compound  symmetry  functional  result
Zn2AuGe  P6_3/mmc  PBEsol  density of states within about 0.2 eV of the Fermi energy 0.382 states/eV per atom
NbS  P-6m2  rev-vdW-DF2  density of states within about 0.2 eV of the Fermi energy 0.633 states/eV per atom; Fermi velocity averaged over the Fermi surface 5.580 10⁵ m/s